DFT results

Task: estimate the DFT (PBEsol) result for a sheet of Sb2Te3.
Answer: nearest-neighbor distance averaged over all atoms 3.013 Å, vertical height h between the lowest and highest atoms 7.343 Å, lattice parameter a 4.239 Å and average Sb-site bond length (6 nearest neighbors) 3.061 Å

Task: estimate the DFT (PBEsol) result for LaSO [Cmce] (+1.5% uniaxial strain along [100], other dimensions held).
Answer: nearest-neighbor distance averaged over all atoms 2.289 Å, minimum distance from La to its nearest neighbors 2.377 Å and longest La bond length in the first coordination shell 2.408 Å

Q: What does DFT (PBE) give for HfO2 [I4_1/amd] (using the TiO2 cell parameters)?
A: The nearest-neighbor distance averaged over all atoms is 1.940 Å and the average Hf-site bond length (6 nearest neighbors) is 1.974 Å.

Task: estimate the PBE+D3(BJ) result for SnSeTe [R3m] (using the MoSeTe cell parameters).
Answer: nearest-neighbor distance averaged over all atoms 2.809 Å and average Sn-site bond length (6 nearest neighbors) 2.912 Å

Task: estimate the DFT (PBE) result for a 2D form of MoSeTe (uniaxial ΔL/L_0 = -0.75% along the in-plane direction orthogonal to a shortest lattice vector).
Answer: nearest-neighbor distance averaged over all atoms 2.608 Å, vertical height h between the lowest and highest atoms 3.490 Å, minimum distance from Mo to its nearest neighbors 2.553 Å, longest Mo bond length in the first coordination shell 2.724 Å and in-plane transverse strain 0.171 %

Task: estimate the DFT (PBEsol) result for InIO3 [P6_322] (using the LiIO3 cell parameters).
Answer: nearest-neighbor distance averaged over all atoms 2.174 Å and average In-site bond length (6 nearest neighbors) 2.162 Å

Q: What does DFT (PBEsol) give for cuprite-type Ag2O (+1.6% biaxial strain in (001), no Poisson relaxation)?
A: The nearest-neighbor distance averaged over all atoms is 2.058 Å, the minimum distance from O to its nearest neighbors is 2.058 Å and the longest O bond length in the first coordination shell is 2.058 Å.

Q: What does DFT (PBE) give for ordered LuIn0.5Ga0.5O3 [P-6m2]?
A: The nearest-neighbor distance averaged over all atoms is 2.064 Å, the lattice parameter a is 3.538 Å, the lattice constant c is 11.95 Å and the average Lu-site bond length (6 nearest neighbors) is 2.255 Å.

Task: estimate the DFT (PBE) result for PbSiC2 [P3m1] (-3% biaxial strain in (0001), no Poisson relaxation).
Answer: nearest-neighbor distance averaged over all atoms 1.956 Å, minimum distance from Pb to its nearest neighbors 2.163 Å and longest Pb bond length in the first coordination shell 2.297 Å

Task: estimate the PBE+D3(BJ) result for Sb2Se2Te [R-3m] (+3% biaxial strain in (0001), no Poisson relaxation).
Answer: nearest-neighbor distance averaged over all atoms 2.917 Å, minimum distance from Te to its nearest neighbors 3.174 Å and longest Te bond length in the first coordination shell 3.174 Å

Q: What does DFT (PBE) give for Cu2FeGeS4 [Fmm2] (+1.5% [010]/[001] shear strain)?
A: The nearest-neighbor distance averaged over all atoms is 2.296 Å, the minimum distance from Fe to its nearest neighbors is 2.292 Å and the longest Fe bond length in the first coordination shell is 2.302 Å.

Task: estimate the DFT (PBEsol) result for a 2D form of GeMoTe3.
Answer: nearest-neighbor distance averaged over all atoms 2.603 Å, vertical height h between the lowest and highest atoms 3.513 Å, lattice parameter a 6.867 Å and average Mo-site bond length (6 nearest neighbors) 2.793 Å

Q: What does DFT (PBE) give for BaCaHf2O6 [P4/mmm] (on the lattice of BaPbHf2O6)?
A: The nearest-neighbor distance averaged over all atoms is 2.244 Å and the average Ca-site bond length (12 nearest neighbors) is 2.912 Å.

Task: estimate the DFT (PBEsol) result for ZrVCN [P4/mmm] (using the ZrNbCN cell parameters).
Answer: nearest-neighbor distance averaged over all atoms 2.244 Å and average V-site bond length (6 nearest neighbors) 2.253 Å

Task: estimate the DFT (PBE) result for Pt4GeSi [P-6m2] (on the lattice of Ru4GeSi).
Answer: nearest-neighbor distance averaged over all atoms 2.512 Å and avg. 1NN shell distance (Pt site) 2.728 Å

Q: What does rev-vdW-DF2 give for a 2D form of GeSb2S4 (biaxially strained in plane by +1%)?
A: The nearest-neighbor distance averaged over all atoms is 2.664 Å, the vertical height h between the lowest and highest atoms is 9.938 Å, the minimum distance from Ge to its nearest neighbors is 2.521 Å and the longest Ge bond length in the first coordination shell is 2.521 Å.

Task: estimate the DFT (PBEsol) result for AlCo [P-6m2] (using the TiCo cell parameters).
Answer: nearest-neighbor distance averaged over all atoms 2.486 Å and average Al-site bond length (6 nearest neighbors) 2.486 Å

Task: estimate the DFT (PBEsol) result for a sheet of MoS2 (on the lattice of TaS2).
Answer: nearest-neighbor distance averaged over all atoms 2.430 Å, vertical height h between the lowest and highest atoms 3.018 Å and average Mo-site bond length (6 nearest neighbors) 2.430 Å

Task: estimate the DFT (PBEsol) result for AuCu5I6 [P3m1] (+2% biaxial strain in the (11-20) plane, other dimensions held).
Answer: nearest-neighbor distance averaged over all atoms 2.631 Å, minimum distance from Cu to its nearest neighbors 2.609 Å and longest Cu bond length in the first coordination shell 2.637 Å

Q: What does DFT (PBE) give for PbZnTe2 [R-3m] (using the SnZnTe2 cell parameters)?
A: The nearest-neighbor distance averaged over all atoms is 2.971 Å and the average Pb-site bond length (6 nearest neighbors) is 3.199 Å.

Task: estimate the DFT (PBE) result for Ag6STeBr2 [C2] (on the lattice of Ag6STeI2).
Answer: nearest-neighbor distance averaged over all atoms 2.676 Å and average Br-site bond length (4 nearest neighbors) 2.925 Å

Q: What does DFT (PBEsol) give for FeCoPdNi [Pmmm] (+3.6% shear strain between [001] and [100])?
A: The nearest-neighbor distance averaged over all atoms is 2.518 Å, the minimum distance from Ni to its nearest neighbors is 2.518 Å and the longest Ni bond length in the first coordination shell is 2.610 Å.

Q: What does DFT (PBE) give for a 2D form of SnPtS4 (biaxially strained in plane by +1%)?
A: The nearest-neighbor distance averaged over all atoms is 2.444 Å, the vertical height h between the lowest and highest atoms is 2.778 Å, the minimum distance from S to its nearest neighbors is 2.410 Å and the longest S bond length in the first coordination shell is 2.599 Å.

Task: estimate the DFT (PBEsol) result for TiMoCo4 [F-43m] (+1.5% [111] uniaxial strain, lateral dimensions fixed).
Answer: nearest-neighbor distance averaged over all atoms 2.448 Å, minimum distance from Co to its nearest neighbors 2.307 Å and longest Co bond length in the first coordination shell 2.348 Å

Task: estimate the DFT (PBE) result for ordered ZnS0.4Se0.6 [I-4m2] (+1.5% biaxial strain in (100), no Poisson relaxation).
Answer: nearest-neighbor distance averaged over all atoms 2.439 Å, minimum distance from S to its nearest neighbors 2.402 Å and longest S bond length in the first coordination shell 2.414 Å

Task: estimate the DFT (PBE) result for ordered GaP0.5Sb0.5 [R3m] (+1% biaxial strain in (0001), no Poisson relaxation).
Answer: nearest-neighbor distance averaged over all atoms 2.478 Å, minimum distance from P to its nearest neighbors 2.387 Å and longest P bond length in the first coordination shell 2.519 Å

Q: What does DFT (PBEsol) give for Ba3ZrHf2O9 [P4/mmm] (on the lattice of Ba3ZrTi2O9)?
A: The nearest-neighbor distance averaged over all atoms is 2.187 Å and the average Hf-site bond length (6 nearest neighbors) is 2.022 Å.

Task: estimate the DFT (PBEsol) result for Mo3Ru6Co [P3m1] (-2.25% biaxial strain in (0001), no Poisson relaxation).
Answer: nearest-neighbor distance averaged over all atoms 2.589 Å, minimum distance from Co to its nearest neighbors 2.491 Å and longest Co bond length in the first coordination shell 2.648 Å

Task: estimate the DFT (PBEsol) result for Ga6InAlN8 [P-42m] (+1% biaxial strain in the (001) plane, other dimensions held).
Answer: nearest-neighbor distance averaged over all atoms 1.957 Å, minimum distance from N to its nearest neighbors 1.908 Å and longest N bond length in the first coordination shell 2.129 Å

Q: What does DFT (PBE) give for Sr3NbRu2O9 [Cmmm] (+2% biaxial strain in (001), no Poisson relaxation)?
A: The nearest-neighbor distance averaged over all atoms is 2.161 Å, the minimum distance from O to its nearest neighbors is 2.000 Å and the longest O bond length in the first coordination shell is 2.058 Å.

Task: estimate the DFT (PBE) result for PdNi [R-3m] (-1.5% uniaxial strain along [11-20], other dimensions held).
Answer: nearest-neighbor distance averaged over all atoms 2.618 Å, minimum distance from Pd to its nearest neighbors 2.618 Å and longest Pd bond length in the first coordination shell 2.687 Å

Q: What does DFT (PBEsol) give for a 2D form of ordered W0.5Mo0.5S2 (biaxially strained in plane by +3%)?
A: The nearest-neighbor distance averaged over all atoms is 2.413 Å, the vertical height h between the lowest and highest atoms is 3.062 Å, the minimum distance from Mo to its nearest neighbors is 2.415 Å and the longest Mo bond length in the first coordination shell is 2.423 Å.